a-B₂O₃/InGaP₂ interface
functional: dielectric-dependent PBE0
remark: a learned potential made the glass; this method failed its lab check
calculated E_g,ins: 10.383 eV

a-Si₀.₈P₀.₂O₂.₁/MoSe₂ monolayer interface
functional: DFT (r2SCAN)
remark: a learned potential made the glass; this method failed its lab check
density of the dielectric: 2.182 g/cm3
electronic contribution to the insulator's dielectric constant: 2.102

film of IrY on a-SiO₂
functional: DFT (r2SCAN)
remark: a learned potential made the glass
Φ_m,eff: 3.300 eV
vacuum WF of the gate electrode with the dielectric removed: 2.767 eV

Cu(111) (Fm3̄m)/MoS₂(0001) (R3m)
functional: r2SCAN+rVV10
remark: this method failed a lab check: work of separation
W_sep: 0.85 J/m2